- Cs4Ag2AsSb in Amm2: CAM-B3LYP computed direct band gap 4.034 eV
- Tl2NiF6 in P-3m1, No. 164: DFT (PBEsol) min. optical phonon freq. at Γ (imag. as negative) 41.75 1/cm
- InBP2 in P3m1, No. 156, +0.75% (0001) biaxial strain: PET-OMat-S (machine-learned potential) volume per atom 18 Å^3/atom
- Zr3W2 in I4/mmm, +0.8% uniaxial strain along [001]: HSE03 volume per atom 20 Å^3/atom